Computed values

aluminum nitride, B-Li pair (BAl–LiAl), charge -1, spin 1/2, about C1 symmetry, nucleus: Al with 4 N at 1.87 to 1.95 Å, 1.95 Å from the atom with the most spin
functional: r2SCAN on HSE06 geometries
quadrupole coupling eQVzz/h of ²⁷Al: 5.11 MHz
net spin on the atom (in its Voronoi cell): -0.003 electrons

alpha-aluminum oxide in R-3c, #167, Mg-N pair (MgAl–NO), charge +1, spin 1/2, about C1 symmetry, nucleus: Al with 5 O at 1.85 to 1.97 Å and 1 N at 1.93 Å, 1.93 Å from the atom with the most spin
functional: PBEsol on HSE06 geometries
quadrupole coupling eQVzz/h of ²⁷Al: -5.50 MHz
net spin on the atom (in its Voronoi cell): -0.002 electrons